ScZr2AuN (space group P4/mmm) / r2SCAN / ⟨q_Bader⟩(Sc) 1.56 e / ⟨q_Bader⟩(Zr) 1.57 e / ⟨q_Bader⟩(Au) -2.63 e / ⟨q_Bader⟩(N) -2.07 e
CsTl3Br6 (space group P21/c) / r²SCAN+rVV10 / ⟨q_Bader⟩(Cs) 0.85 e / ⟨q_Bader⟩(Tl) 0.85 e / ⟨q_Bader⟩(Br) -0.57 e
Cu3Ir3S8 (space group R-3m) / r2SCAN / ⟨q_Bader⟩(Cu) 0.65 e / ⟨q_Bader⟩(Ir) 0.67 e / ⟨q_Bader⟩(S) -0.49 e
Pt8InGa2 (space group C2/m) / r2SCAN / ⟨q_Bader⟩(Pt) -0.38 e / ⟨q_Bader⟩(In) 1.07 e / ⟨q_Bader⟩(Ga) 0.97 e
CaFe4As3 (space group Pnma) / r2SCAN / ⟨q_Bader⟩(Ca) 1.42 e / ⟨q_Bader⟩(Fe) 0.42 e / ⟨q_Bader⟩(As) -1.03 e
TiMnPd14 (space group P4/mmm) / r2SCAN / ⟨q_Bader⟩(Ti) 1.62 e / ⟨q_Bader⟩(Mn) 0.99 e / ⟨q_Bader⟩(Pd) -0.19 e
Co4InGe6 (space group I-42m) / r2SCAN / ⟨q_Bader⟩(Co) -0.31 e / ⟨q_Bader⟩(In) 0.68 e / ⟨q_Bader⟩(Ge) 0.10 e
La3As2Te (space group Immm) / r²SCAN+rVV10 / ⟨q_Bader⟩(La) 1.62 e / ⟨q_Bader⟩(As) -1.76 e / ⟨q_Bader⟩(Te) -1.34 e
Na2SrCl4 (space group Cmcm) / r²SCAN+rVV10 / ⟨q_Bader⟩(Na) 0.88 e / ⟨q_Bader⟩(Sr) 1.64 e / ⟨q_Bader⟩(Cl) -0.85 e
FrAuPuSe3 (space group Cmcm) / r²SCAN+rVV10 / ⟨q_Bader⟩(Fr) 0.81 e / ⟨q_Bader⟩(Au) -0.14 e / ⟨q_Bader⟩(Pu) 1.79 e / ⟨q_Bader⟩(Se) -0.82 e
Na2TiO3 (space group C2/c) / r2SCAN / ⟨q_Bader⟩(Na) 0.87 e / ⟨q_Bader⟩(Ti) 2.24 e / ⟨q_Bader⟩(O) -1.33 e
SrMgRh (space group Pnma) / r2SCAN / ⟨q_Bader⟩(Sr) 1.23 e / ⟨q_Bader⟩(Mg) 1.33 e / ⟨q_Bader⟩(Rh) -2.55 e
Sc2RhCuGa4 (space group Amm2) / r2SCAN / ⟨q_Bader⟩(Sc) 1.57 e / ⟨q_Bader⟩(Rh) -1.36 e / ⟨q_Bader⟩(Cu) -0.75 e / ⟨q_Bader⟩(Ga) -0.26 e
ScCu2Ge2 (space group I4/mmm) / r2SCAN / ⟨q_Bader⟩(Sc) 1.59 e / ⟨q_Bader⟩(Cu) -0.11 e / ⟨q_Bader⟩(Ge) -0.69 e
Ti3NbZn2 (space group Cmmm) / r2SCAN / ⟨q_Bader⟩(Ti) 1.00 e / ⟨q_Bader⟩(Nb) -0.85 e / ⟨q_Bader⟩(Zn) -1.08 e
NbS (space group Cm) / r2SCAN / ⟨q_Bader⟩(Nb) 1.14 e / ⟨q_Bader⟩(S) -1.14 e